Computed values

Task: estimate the r2SCAN+D3(BJ) result for monoclinic WMoSTe₂Se [Pm].
Answer: energy of mixing from WMoSSe3 and WMoSTe3 in the Pm structure 2.656 meV/atom